one Ar atom on free-standing monolayer 1H-MoS2 with a hole of one ring (three Mo and three S columns) was studied in RPBE-D3(0) on r2SCAN+rVV10 geometries (remark: r2SCAN+rVV10 missed its lab check on the few such cases measured; the empty sheet may be in a higher spin state), where its energy of physisorption (negative if energetically favourable) equals -0.206 eV.
Si(ads) on the Al-terminated (110) face of Al3Ti (1.4 Si atoms/nm², most stable site) was studied in rev-vdW-DF2 (remark: this method missed its lab check on pure metals; metastable, as a structure with a displaced host atom lies lower), where its adsorption energy of Si from solid Si, negative for exothermic adsorption equals -0.01 eV.
Within r2SCAN+rVV10 on rescaled rev-vdW-DF2 geometries, atomic B on the stepped Ir(211) surface (1.4 B atoms/nm², most stable site) (remark: the same calculation in rev-vdW-DF2 missed its lab check on pure metals) is found to have an E_ads(B) vs. BH3(g) − 3/2 H2(g) (exothermic if < 0) of -2.28 eV.
B* on Co/Si-terminated CoSi2(110) (1.2 B atoms/nm², most stable site) was studied in rev-vdW-DF2 (remark: this method missed its lab check on pure metals), where its E_ads(B) vs. BH3(g) − 3/2 H2(g) (exothermic if < 0) equals -0.21 eV.